Q: What does r²SCAN+rVV10 give for RbLaVS₄ in #2?
A: The magnetic moment at the V site is 0.83 Bohr magnetons.

Q: What does r²SCAN+U give for Cs2RbCrOF5 in Fmm2?
A: The magnetic moment at the Cr site is 1.62 Bohr magnetons and the magnetic moment at the O site is -0.14 Bohr magnetons.